{"compound": "Sr3Ag4Sn7", "space_group": "C2/m", "method": "r²SCAN", "g(E_F) [per eV per atom]": 0.35}
{"compound": "orthorhombic La3RuAu", "space_group": "Pnma, No. 62", "method": "r²SCAN", "g(E_F) [per eV per atom]": 0.68}